{"compound": "triclinic C5H9NO6S", "space_group": "P-1", "system": "ε_[001] = +1.5%, uniaxial", "method": "rVV10", "remark": "doubtful", "direction-averaged hole mass mh (harmonic mean) [mₑ]": 5.110}